Calculated properties

Crystal, System, Theory, Remark, C_Q(⁶⁷Zn) [MHz], EFG asymmetry parameter η
amorphous InGaZnO4 of low density (5.53 g/cm³), "Zn atom (with a share of the trapped electrons; neighbours O at 1.92, 1.97 and 2.01 Å; nearest metal In at 2.70 Å; 4.62 Å from the defect) at interstitial H (charge -1; as a hydroxyl; nearest metals In at 2.5 Å, In at 2.7 Å, Ga at 2.9 Å, In at 3.0 Å and Ga at 3.0 Å)", HSE06 on r2SCAN geometries, "such values missed their lab check; a learned potential made the glass; it may ionize in a larger cell; metals trap two of the electrons, and in HSE06 such forms are almost never as stable as charge +1", 18.4, 0.46